Simulation summary

1. Co [Fm-3m]: PBEsol+DMFT long-time d-shell moment in the paramagnet (maximum over sites) 0.601 Bohr magnetons, maximum equal-time d-shell moment 1.575 Bohr magnetons, quasiparticle mass enhancement factor m*/mb 1.967
2. Au5 Pd7 (100) surface [C2/m], thickness t = 12.8 Å: MACE-MPA-0 (machine-learned potential) surface energy γ 1.2 J/m^2